Formula & Symmetry & Functional & Perceptual lightness L* & CIE a* & CIELAB b* & CIE 1976 a,b chroma \\
\hline
Y3Zr4 & P63/m, #176 & r²SCAN & 80 & 2 & -1 & 2 \\